Crystal  Symmetry  System  Method  Remark  Surface energy [J/m2]
Ga2AlSb3  Imm2  (010) surface, 19.5 Å film  PBE+D3  doubtful: it includes the strain energy of another functional's geometry  0.61